DFT results

[DFT (PBE)] tetragonal IrLaSi₃ (space group I4mm), (100) surface plane, film 8.5 angstroms in thickness: workfunction = 4.13 eV
[PBE+D3(BJ)] alpha-Sn (space group Fd3̄m), (111) surface plane, H-terminated 15.1 Å slab: workfunction = 4.51 eV
[DFT (PBE)] orthorhombic GeTa₂Te (space group Imm2), (010) surface plane, film 7.2 angstroms in thickness: workfunction = 4.12 eV
[DFT (PBE)] SSeW, As incorporated on the Se sublattice in a sheet, 14.3% As substitution (remark: doubtful): workfunction = 5.30 eV
[DFT (PBE)] hexagonal C₂HfNb (space group P6̄m2), (112̄0) surface plane, film 4.8 angstroms in thickness: workfunction = 3.73 eV
[r2SCAN meta-GGA] trigonal MoN₂W (space group P3m1), (112̄0) surface plane, film 5.6 angstroms in thickness: workfunction = 4.35 eV
[RPBE] PdPt, (101) film, about 11 Å thick ({111} on the underlying cubic axes): workfunction = 5.23 eV
[DFT (PBE)] hexagonal SeV (space group P6₃/mmc), (112̄0) surface plane, film 3.6 angstroms in thickness (remark: not the ground state): workfunction = 4.48 eV